Computed values

[r²SCAN+SOC] tetragonal HgMgSe2 [P-4m2], (001) in-plane biaxial strain of +3.6%: energy relative to the unstrained cell = 8.904 meV/atom, mean in-plane stress, positive in tension = 1.406 GPa
[PBEsol+DMFT] cubic AgNNi3 [Pm-3m], (001) in-plane biaxial strain of +3%: largest lasting moment of a d shell in the paramagnet = 0.324 μB, largest instantaneous moment of a d shell = 1.068 μB, mass enhancement of the quasiparticles = 1.956